Ga₂BiN₃ [P3m1]; LDA; formation energy -0.11 eV per atom
MoVSi₂ [Pmmm]; PBEsol; formation energy -0.26 eV per atom
Ag₂Na₃Cl₅ [C2/m]; r2SCAN (remark: doubtful: it includes the strain energy of another functional's geometry); formation energy -1.50 eV per atom
HgCd₄Se₅ [R3m]; PET-OMat-S (machine-learned potential); formation energy -0.54 eV per atom
Hf₂ZrPb₃O₉ [P4mm]; LDA (remark: doubtful: it includes the strain energy of another functional's geometry); formation energy -2.80 eV per atom
NbSSe [P-3m1], P-3m1 order with 15% unlike pairs; LDA (remark: doubtful: it includes the strain energy of another functional's geometry); formation energy -1.05 eV per atom
HgBe₇Se₆Te₂ [Amm2]; PBEsol; formation energy -0.58 eV per atom
Co₄Mn₃ [R3̄m]; r2SCAN (remark: doubtful: it includes the strain energy of another functional's geometry); formation energy 0.46 eV per atom
TaZrC [P3m1]; r2SCAN+rVV10 (remark: doubtful: it includes the strain energy of another functional's geometry); formation energy -0.65 eV per atom
Pb₂STe [C2/m]; PBE; formation energy -0.45 eV per atom
double perovskite WFeBa₂O₆ [Fm3̄m]; LDA (remark: doubtful: it includes the strain energy of another functional's geometry); formation energy -2.86 eV per atom
Al₃Co₃NbTi [R3̄m]; MACE-MPA-0 (machine-learned potential); formation energy -0.24 eV per atom
ZnMn₆GeC₂ [P4/mmm]; PBE (remark: doubtful: it includes the strain energy of another functional's geometry); formation energy -0.04 eV per atom
Ti₂CaSrO₆ [I4mm]; revPBE (remark: doubtful: it includes the strain energy of another functional's geometry); formation energy -3.08 eV per atom
NbWO5 [Pmmm]; WC; formation energy -2.42 eV per atom
Ge₅Si [P6̄2m]; PBE+rVV10L (remark: doubtful: it includes the strain energy of another functional's geometry); formation energy 0.02 eV per atom
PbAs₂O₆ [P3̄1m]; MS2 (remark: doubtful: it includes the strain energy of another functional's geometry); formation energy -1.42 eV per atom
CrTaNbC3 [P3m1]; LDA; formation energy -0.35 eV per atom
AlBNP [P6̄m2]; LDA; formation energy -0.59 eV per atom
HgMg₃S₂Se₂ [Pmm2]; PBE; formation energy -1.03 eV per atom
Ti4IrCu3 [P4/mmm]; RPBE; formation energy -0.26 eV per atom
NiMn₂Mo [R3̄m]; PBE; formation energy 0.08 eV per atom
Cd₂HgS₂Se [P3m1]; PBE+D3(BJ) (remark: doubtful: it includes the strain energy of another functional's geometry); formation energy -0.47 eV per atom
TaNbC₂ [P4/mmm]; PBEsol; formation energy -0.65 eV per atom